First-principles data

Crystal & Case & Functional & Remark & A$_{iso}$(¹³C) [MHz] & ¹³C anisotropic hyperfine parameter b (A∥ = a + 2b) [MHz] & Integrated spin magnetization in the atom's Voronoi volume [electrons] \\
\hline
4H-carborundum & Mg$_\text{Si}$, 4H polytype, charge -1, spin 1/2, on the quasi-cubic site of Si, about Cs symmetry, nucleus: C with 3 Si at 1.85 to 1.86 Å and 1 Mg at 2.18 Å, with the most spin & PBEsol on HSE06 geometries & a mean over unlike nuclei or directions & 25.3 & 33.8 & 0.363 \\
diamond (carbon) & N$_\text{i}$, charge 0, spin 1/2, about C2v symmetry, nucleus: C with 4 C at 1.50 to 1.55 Å, 2.22 Å from the atom with the most spin, mean of 4 alike & DD-PBE0 on HSE06 geometries & - & 37.1 & 3.72 & 0.031 \\